Simulation summary

A surface Hf atom (bonded to 6 O, and to N of the adsorbate; 1.0 Å below the adsorbate-free surface's top heavy atom) beside reacted HfCp(NMe2)3 (turned into C11H24HfN3 (with H from the slab, on Hf and O)) on hydroxylated monoclinic HfO2(001), with 7.6 bridging OH per nm² (coverage 0.95 per nm²) was studied in r2SCAN+rVV10 (remark: other products may be lower), where its shortest Hf-O bond distance equals 2.07 Å, its maximum Hf–O bond length equals 2.23 Å and its r(Hf_surf–N_ads) equals 2.48 Å.